DFT results

| Compound | Symmetry | Theory | Result |
|---|---|---|---|
| ScMgNiIr | #216 | r²SCAN | plasma frequency 4.03 eV; rms Fermi velocity 5.64 ×10⁵ m/s; resistivity times mean free path 18.3 ×10⁻¹⁶ Ω m²; spin polarisation of current 15 % |
| RbK₅As₂ | #156 | r²SCAN+rVV10 | energy above hull 2 meV/atom; cohesive energy 1.91 eV/atom; density 2.40 g/cm³ |
| C₁₈H₁₇BrO₂S | #2 | HSE | calculated least direct gap 4.57 eV; calculated band gap with spin-orbit coupling 4.55 eV |
| Ba4Ga3Si | Pmm2 | r²SCAN | nearest neighbours (Ga–Ga) 2.63 Å; nearest neighbours (Ga–Si) 2.66 Å; nearest neighbours (Ba–Ga) 3.45 Å; nearest neighbours (Ba–Si) 3.45 Å |
| Ta2VRu | P4/mmm | r²SCAN | interband ε2 (0.5 eV) 82; interband ε2 (0.75 eV) 53; interband ε2 (1 eV) 36; interband ε2 (1.25 eV) 32; interband ε2 (1.5 eV) 33; interband ε2 (2 eV) 34 |
| Sm₂ZrS₅ | #62 | r²SCAN | volume 21.1 Å³/atom |
| TlInNpCl6 | P42nm | HSE | calculated band gap 2.15 eV |
| La₃IrBiO | #11 | r²SCAN+rVV10 | volume 29.3 Å³/atom |